DFT results

crystal, symmetry, case, theory, remark, surface energy [J/m2], observed
Ag3SbO4 (110), "P-43n, #218", -, DFT-r2SCAN, -, 0.39, -
Ag24Sb7CS32 (110), "Cm, #8", -, DFT-r2SCAN, -, 0.19, -
AgCu2GeTe4 (102), "I-42m, #121", -, r2SCAN+rVV10, -, 0.54, -
YMoN2 (101), "Pnma, #62", -, DFT-r2SCAN, -, 2.02, -
CaLaGe3 (150), "Cmcm, #63", -, DFT-r2SCAN, -, 0.67, -
Pt3SnBi5 (100), "P2/m, #10", -, DFT-r2SCAN, -, 0.77, -
Ta3Te2 (001), "P-4m2, #115", -, r2SCAN+D4, -, 0.16, -
SrBe3O4, P-62c, (10-13) surface, DFT-r2SCAN, -, 1.38, -
V3BO6 (101), "Pnma, #62", -, r2SCAN+U, -, 1.44, -
hcp zirconium (11-23), -, -, r2SCAN+rVV10, -, 2.13, "Zr (α (hcp), P63/mmc): mean surface energy 1.9 J/m²"
Lu3Pd (201), "Pnma, #62", -, DFT-r2SCAN, perhaps lowered by a distortion, 1.24, -
TaMnGe (11-21), "P-62m, #189", -, DFT-r2SCAN, -, 1.87, -
Zr6Si2O15 (010), "Cm, #8", -, DFT-r2SCAN, -, 1.74, -
La4YTe7 (31-1), "C2/m, #12", -, r2SCAN+rVV10, perhaps lowered by a distortion, 0.54, -
CuSb, P63/mmc, (11-22) surface, DFT-PBEsol, -, 0.75, -
Ag3Sn3Ge2P6, I-43m, (100) surface, DFT-r2SCAN, perhaps lowered by a distortion, 0.90, -